DFT results

Within harmonic transition-state theory on rev-vdW-DF2, dissociation of adsorbed Al(C2H5)2Br into Al(C2H5)2* and Br* on Al-terminated Al3Ti(110) (remark: this method missed its lab check on barriers; only an estimate, as no saddle converged; a reactant or product has no intact minimum) is found to have a lg(k_rev/s⁻¹) at 300 °C, site-normalised, unit coverages of 12.0.